MACE-MPA-0 (machine-learned potential) predicts that the (010) surface of TiGeO4 (Cmmm) (6.5 Å film) has a γ_surf of 0.6 J m-2.

PET-OMat-S (machine-learned potential) predicts that wurtzite BP(11-20) (film thickness 8.0 Å) has a γ_surf of 1.7 J m-2.